Calculated properties

With DFT (r2SCAN), we obtain for Fe3CoRh12 in P4/mmm a shortest Co–Rh bond length of 2.65 Å, a closest Rh–Rh contact distance of 2.65 Å and a shortest Fe–Rh bond length of 2.67 Å. With DFT (r2SCAN), we obtain for NaRhSi2O6 in C2/c an effective mass of holes at 9° to the bc-plane normal of 6.3 m_0, an effective hole mass parallel to b of 7.7 m_0 and a hole effective mass at 9 degrees from the crystallographic c direction of 7.9 m_0. With DFT (r2SCAN), we obtain for tetragonal PdPt$_5$As in P4/mmm, #123 an E$_f$ of -0.11 eV per atom. With DFT (r2SCAN), we obtain for tetragonal Ni$_2$PdGa in P4/mmm, #123 an ε$_2$ at 0.5 eV excluding the intraband (Drude) term of 35, an ε$_2$ at 0.75 eV excluding the intraband (Drude) term of 57, an ε$_2$ at 1 eV excluding the intraband (Drude) term of 49, an ε$_2$ at 1.25 eV excluding the intraband (Drude) term of 48, an ε$_2$ at 1.5 eV excluding the intraband (Drude) term of 46 and an ε$_2$ at 2 eV excluding the intraband (Drude) term of 26. With DFT (r2SCAN), we obtain for tetragonal Ca$_4$PdAu in P4/mmm, #123 a Ca 3d projected DOS at the Fermi level (states/eV per Ca atom) of 0.29, a Pd 4d projected DOS at the Fermi level (states/eV per Pd atom) of 0.043 and an Au 5d projected DOS at the Fermi level (states/eV per Au atom) of 0.021. With hybrid DFT (HSE06), we obtain for monoclinic FrEuW$_2$O$_8$ in C2/c, #15 a calculated bandgap energy of 2.68 eV. With DFT (r2SCAN), we obtain for cubic ordered Cu$_3$I$_{0.5}$Br$_{0.5}$O$_4$ in Fm$\bar{3}$m, #225 an avg. Bader vol. (Cu) of 10.7 Å3, an avg. Bader vol. (I) of 13.6 Å3, an avg. Bader vol. (Br) of 31.8 Å3 and an avg. Bader vol. (O) of 11.0 Å3. Calculations on trigonal Sc$_3$NiPt$_2$ in P$\bar{3}$m1, #164 with DFT (r2SCAN) yield an average Bader charge of Sc of 1.63 e, an average Bader charge of Ni of -1.02 e and an average Bader charge of Pt of -1.93 e. Calculations on Sr2NiIrGe2 in Ibam with r2SCAN+rVV10 yield a σ$_{abs}$/V for a small spherical nanoparticle in water at λ = 400–700 nm of 25 μm²/μm³ and a σ$_{abs}$/V for a small spherical nanoparticle in water at λ = 700–1350 nm of 7.8 μm²/μm³. Calculations on orthorhombic CaAuP in Pnma, #62 with DFT (r2SCAN) yield an electron effective mass of 0.31 m_0. With DFT (r2SCAN), we obtain for tetragonal Hf$_4$Co$_3$Al$_{16}$ in P4/mmm, #123 a plasma frequency of 3.22 eV, a v$_F$,rms of 4.31 ×10⁵ m/s, a figure of merit ρ$_{0λ}$ of 22.4 ×10⁻¹⁶ Ω m², a smallest intraband plasma frequency of 2.16 eV, a max. plasma freq. of 3.63 eV and a resistivity–mean free path product along the best axis of 17.9 ×10⁻¹⁶ Ω m². Calculations on cubic Zr$_3$Ti$_3$N in Fd$\bar{3}$m, #227 with DFT (r2SCAN) yield an E$_f$ of -0.53 eV per atom.